{"compound": "hexagonal CsNb3Sn5", "space_group": "P6/mmm, no. 191", "method": "r2SCAN", "transport spin polarization (negative if minority spins dominate) [%]": 0.0, "minimum plasma energy ħω_p over all directions [eV]": 1.34, "free-carrier plasma frequency along the direction where it is highest [eV]": 4.45, "product of bulk resistivity and electron mean free path [10⁻¹⁶ Ω m²]": 21.3, "product of bulk resistivity and mean free path along the most favourable axis [10⁻¹⁶ Ω m²]": 14.9, "ρ0λ along the worst transport axis [10⁻¹⁶ Ω m²]": 155.3}
{"compound": "tetragonal CaPd2As2", "space_group": "I4/mmm, no. 139", "method": "r2SCAN", "transport spin polarization (negative if minority spins dominate) [%]": 0.0, "minimum plasma energy ħω_p over all directions [eV]": 4.42, "free-carrier plasma frequency along the direction where it is highest [eV]": 5.93, "product of bulk resistivity and electron mean free path [10⁻¹⁶ Ω m²]": 14.4, "product of bulk resistivity and mean free path along the most favourable axis [10⁻¹⁶ Ω m²]": 10.6, "ρ0λ along the worst transport axis [10⁻¹⁶ Ω m²]": 17.4}
{"compound": "tetragonal LaPtSi", "space_group": "I41md, no. 109", "method": "r²SCAN+rVV10", "transport spin polarization (negative if minority spins dominate) [%]": 0.0}
{"compound": "rhombohedral SrSn3", "space_group": "R-3m, no. 166", "method": "r2SCAN", "transport spin polarization (negative if minority spins dominate) [%]": 0.0, "minimum plasma energy ħω_p over all directions [eV]": 3.26, "free-carrier plasma frequency along the direction where it is highest [eV]": 3.53, "product of bulk resistivity and electron mean free path [10⁻¹⁶ Ω m²]": 27.5, "product of bulk resistivity and mean free path along the most favourable axis [10⁻¹⁶ Ω m²]": 25.3, "ρ0λ along the worst transport axis [10⁻¹⁶ Ω m²]": 28.8}
{"compound": "hexagonal LaAuGe", "space_group": "P63mc, no. 186", "method": "r²SCAN+rVV10", "transport spin polarization (negative if minority spins dominate) [%]": 0.0, "vF (rms) [10⁵ m/s]": 3.17, "minimum plasma energy ħω_p over all directions [eV]": 0.88, "product of bulk resistivity and electron mean free path [10⁻¹⁶ Ω m²]": 94.9, "product of bulk resistivity and mean free path along the most favourable axis [10⁻¹⁶ Ω m²]": 75.4, "ρ0λ along the worst transport axis [10⁻¹⁶ Ω m²]": 197.2}
{"compound": "orthorhombic Y2AgHg3", "space_group": "Pmm2, no. 25", "method": "r²SCAN+rVV10", "transport spin polarization (negative if minority spins dominate) [%]": 0.0, "vF (rms) [10⁵ m/s]": 6.01, "minimum plasma energy ħω_p over all directions [eV]": 3.81, "product of bulk resistivity and electron mean free path [10⁻¹⁶ Ω m²]": 15.8, "product of bulk resistivity and mean free path along the most favourable axis [10⁻¹⁶ Ω m²]": 10.1, "ρ0λ along the worst transport axis [10⁻¹⁶ Ω m²]": 23.4}
{"compound": "orthorhombic Y3Pd2Si3", "space_group": "Cmcm, no. 63", "method": "r²SCAN+rVV10", "transport spin polarization (negative if minority spins dominate) [%]": 0.0, "vF (rms) [10⁵ m/s]": 4.03, "minimum plasma energy ħω_p over all directions [eV]": 1.54, "product of bulk resistivity and electron mean free path [10⁻¹⁶ Ω m²]": 32.4, "product of bulk resistivity and mean free path along the most favourable axis [10⁻¹⁶ Ω m²]": 24.9, "ρ0λ along the worst transport axis [10⁻¹⁶ Ω m²]": 77.4}
{"compound": "tetragonal TiTc2", "space_group": "I4/mmm, no. 139", "method": "r2SCAN", "transport spin polarization (negative if minority spins dominate) [%]": 0.0, "minimum plasma energy ħω_p over all directions [eV]": 4.76, "free-carrier plasma frequency along the direction where it is highest [eV]": 6.03, "product of bulk resistivity and electron mean free path [10⁻¹⁶ Ω m²]": 9.3, "product of bulk resistivity and mean free path along the most favourable axis [10⁻¹⁶ Ω m²]": 8.3, "ρ0λ along the worst transport axis [10⁻¹⁶ Ω m²]": 12.6}